Computed values

At the PBE+U level, Pb2HfMnO6 in P4mm shows a magnetic moment of 0.3 μB per atom. At the PBE0@PBE level, HgAsNI2 in Amm2 shows a calculated band gap of 2.7 eV. According to LDA, Na2H in P-3m1 has a volume of 19 Å³ per atom. At the PBE level, Fe$_{2}$MnPd$_{3}$ in P2/m shows a mean distance from the Pd site to its 12 nearest neighbours of 2.725 Å.